{"compound": "ScHf5Zn6", "space_group": "Immm, orthorhombic", "method": "r²SCAN", "free-carrier plasma energy without interband screening [eV]": 2.83, "smallest principal Drude plasma energy ħω_p [eV]": 2.57, "lowest plasmon excitation energy [eV]": 14.90, "solar absorptance at zero transmittance [%]": 45, "visible light transmittance of a 10 nm film [%]": 19, "spectral width of the indefinite-permittivity range [eV]": 0.00}
{"compound": "LaHfZrN3", "space_group": "P21/m", "method": "r²SCAN", "⟨q_Bader⟩(La) [e]": 1.59, "⟨q_Bader⟩(Hf) [e]": 1.96, "⟨q_Bader⟩(Zr) [e]": 2.00, "⟨q_Bader⟩(N) [e]": -1.85}
{"compound": "CsBrF2", "space_group": "R-3m", "method": "r²SCAN", "elastic modulus c11 [GPa]": 21.0, "elastic modulus c12 [GPa]": 12.4, "elastic modulus c13 [GPa]": 10.7, "elastic modulus c33 [GPa]": 12.0, "elastic modulus c44 [GPa]": -0.1, "elastic modulus c14 [GPa]": 0.0}
{"compound": "orthorhombic CoSe2", "space_group": "Pnnm", "method": "r²SCAN", "logarithmic derivative of the magnetic moment with respect to volume": 1.20, "bulk modulus −V(∂P/∂V) [GPa]": 99.0}
{"compound": "SrCuAg", "space_group": "I-4m2, tetragonal", "method": "r²SCAN", "average Bader volume of Sr [Å^3]": 20.6, "average Bader volume of Cu [Å^3]": 23.8, "average Bader volume of Ag [Å^3]": 29.7}
{"compound": "Fr2Pd3Te4", "space_group": "Fmmm, orthorhombic", "method": "r2SCAN+rVV10", "⟨q_Bader⟩(Fr) [e]": 0.77, "⟨q_Bader⟩(Pd) [e]": -0.20, "⟨q_Bader⟩(Te) [e]": -0.24}
{"compound": "CsTlSnS3", "space_group": "P-1, triclinic", "method": "r2SCAN + SOC", "energy separation of the spin-split valence bands [meV]": 0.00, "coefficient α of the SOC-induced valence-band spin splitting [eV Å]": 0.00, "magnitude of the conduction-band spin splitting [meV]": 0.00, "spin-splitting strength α in the conduction band [eV Å]": 0.00}
{"compound": "Y2Pt", "space_group": "Pnma, orthorhombic", "method": "r²SCAN", "elastic modulus c44 [GPa]": 25.6, "elastic modulus c55 [GPa]": 14.3, "elastic modulus c66 [GPa]": 32.0}